Ag3Ni (space group P4/nmm, #129) by EAM (force field) (remark: without LO-TO splitting) → ω_max(Γ) 232 cm-1
NiFe5Mn (space group R3m, #160) by MACE-MPA-0 (machine-learned potential) (remark: without LO-TO splitting) → ω_max(Γ) 229 cm-1
VRb3SeTe3 (space group R3m, #160) by DFT-PBEsol (remark: without LO-TO splitting) → ω_max(Γ) 373 cm-1
LaKI4 (space group P4/mmm, #123) by PET-MAD-S 1.6 (machine-learned potential) (remark: without LO-TO splitting) → ω_max(Γ) 131 cm-1
KAgF2 (space group Pmma) by DFT-PBEsol (remark: without LO-TO splitting) → ω_max(Γ) 308 cm-1
SnPbSe3 (space group Amm2, #38) by MACE-MPA-0 (machine-learned potential) (remark: doubtful: it relaxed to a cell whose proportions differ from the given one's by over 8%; without LO-TO splitting) → ω_max(Γ) 138 cm-1
ZrAl2BaO6 (space group R-3, #148) by SevenNet-l3i5+D3(BJ) (machine-learned potential) (remark: without LO-TO splitting) → ω_max(Γ) 611 cm-1
PbBaCl (space group R-3m, #166) by SevenNet-0+D3(BJ) (machine-learned potential) (remark: without LO-TO splitting) → ω_max(Γ) 143 cm-1
WHfS2Se2 (space group Cm, #8) by rVV10 (remark: without LO-TO splitting) → ω_max(Γ) 326 cm-1
SrPdBr6 (space group R-3) by SevenNet-l3i5 (machine-learned potential) (remark: without LO-TO splitting) → ω_max(Γ) 202 cm-1
AlCd3Pt4 (space group I4/mmm, #139) by DFT-HSE06 (remark: without LO-TO splitting) → ω_max(Γ) 247 cm-1
Au2Ca2STeF2 (space group P4mm, #99) by rev-vdW-DF2 (remark: without LO-TO splitting) → ω_max(Γ) 311 cm-1
Au5NiP (space group P4/mmm) by DFT-PBEsol (remark: without LO-TO splitting) → ω_max(Γ) 237 cm-1
AgCo8 (space group I4/mmm, #139) by PET-OMat-S (machine-learned potential) (remark: without LO-TO splitting) → ω_max(Γ) 306 cm-1
C20H10Br8O4 (space group P-1, #2) by SevenNet-l3i5+D3(BJ) (machine-learned potential) (remark: doubtful: it relaxed to a cell whose proportions differ from the given one's by over 8%; without LO-TO splitting) → ω_max(Γ) 3203 cm-1
Al2IBr (space group C2/m) by PET-OMAD-S+D3(BJ) (machine-learned potential) (remark: without LO-TO splitting) → ω_max(Γ) 494 cm-1